DFT results

m-hafnium(IV) oxide, Os at the Hf position (Os<sub>Hf</sub>), total magnetic moment 3 μB for q = +1 and 2 μB for q = 0; r2SCAN (remark: such values missed their lab check); relaxation energy in charge state +1, from the equilibrium geometry of charge state 0 0.75 eV; S (q = +1, from the q = 0 geometry) 15; effective vibrational quantum ħΩ at charge +1 along the generalized coordinate Q between charge states +1 and 0 41 meV; relaxation energy in charge state 0, from the equilibrium geometry of charge state +1 0.77 eV; S (q = 0, from the q = +1 geometry) 15; effective vibrational quantum ħΩ at charge 0 along the generalized coordinate Q between charge states +1 and 0 41 meV